Calculated properties

We ran r²SCAN on the (110) facet of Nb-Ni-Rh compound NbNi₄Rh (space group F-43m) (top layer a half layer of Ni, then NbNi₂Rh) and found that its vertical relaxation of surface nickel (negative towards the centre of the slab) is -0.12 Å.
When the (201) facet of lautite (CuAsS) (space group Pnma) (top layer Cu, then As) is calculated with r²SCAN, the vertical relaxation of surface copper (negative towards the centre of the slab) is -0.60 Å.
We ran r2SCAN+rVV10 on C₇H₉Cl₄Hg₂NO (010) (space group P-1) (top layer H (out of CNH₂), then H, C (out of 3 C), a half layer of C, H, H, CH, a half layer of C, 2 C (out of 3 C), H, CNH (out of CNH₂) and O) and found that its vertical relaxation of surface hydrogen (negative towards the centre of the slab) is -0.19 Å.
We ran r²SCAN on the (100) surface of brannerite-type ZnV2O6 (space group C2/m) (ending in half a plane of Zn over O) and found that its vertical relaxation of surface zinc (negative towards the centre of the slab) is -0.79 Å.